Calculated properties

crystal; system; theory; remark; result
bare W(110) slab; "reaction Mo(cht)(CO)3 → Mo(cht)(CO)2* + CO* (Mo(cht)(CO)3 = tricarbonyl(cycloheptatriene)molybdenum) at a full inhibitor layer of acetic acid (bound by AcOH → C2H3O2* + ½ H2; 7.4 per nm²), less one molecule per cell,, supercell area of 1.48 nm²"; r2SCAN+rVV10; an unconfirmed saddle; "reacting Mo-C distance at the transition state 3.19 Å; reacting C-W distance at the transition state 3.46 Å"
clean TiN(100); "reaction MoCp2H2 → MoH2(C5H5)* + C5H5* (MoCp2H2 = bis(cyclopentadienyl)dihydridomolybdenum) at a full inhibitor layer of bis(dimethylamino)dimethylsilane (bound by SiMe2(NMe2)2 → SiC4H12N* + C2H6N*; 1.1 per nm²), less one molecule per cell,, supercell area of 1.78 nm²"; r2SCAN+rVV10; "a spectator ligand has slipped on or left its metal; an unconfirmed saddle; its electronic state is in doubt"; "reacting Mo-C distance at the transition state (shortest of 5) 2.26 Å; reacting Mo-C distance at the transition state (longest of 5) 3.78 Å; reacting Mo-N distance at the transition state 2.03 Å; reacting C-Ti distance at the transition state 4.74 Å"
bare Mo(110) slab; "reaction Mo(cht)(CO)3 → Mo(cht)(CO)2* + CO* (Mo(cht)(CO)3 = tricarbonyl(cycloheptatriene)molybdenum) at a full inhibitor layer of aniline (bound by aniline → C6H6N* + ½ H2; 2.6 per nm²), less one molecule per cell,, supercell area of 1.54 nm²"; r2SCAN+rVV10; "a spectator ligand has slipped on or left its metal; an unconfirmed saddle"; "reacting Mo-C distance at the transition state (shorter of two) 2.09 Å; reacting Mo-C distance at the transition state (longer of two) 2.61 Å; reacting Mo-Mo distance at the transition state 2.61 Å"